Sc3CoAu2 (P4/mmm, #123); vdW-DF-cx; density of states within about 0.4 eV of the Fermi energy: 0.772 states/eV per atom; spin polarization near EF: 1.69 %; largest local magnetic moment (spin contribution): 0.656 Bohr magnetons
Ge2N2O (Cmc21), Br substituting for N, 1 in 16; HSE06; calculated widest band gap in the vicinity of the Fermi level: 2.353 eV; calculated gap between the highest occupied and lowest unoccupied levels: 2.353 eV